1. low-density a-InGaZnO4 model with ρ = 5.24 g·cm⁻³, O atom (bonded to 2 In and 1 Zn at 1.95 to 2.13 Å), defect-free, melt-quenched sample 8: r²SCAN (remark: such values missed their lab check; a learned potential made the glass) ¹⁷O NMR quadrupolar coupling parameter C_Q 5.00 MHz, quadrupolar asymmetry 0.62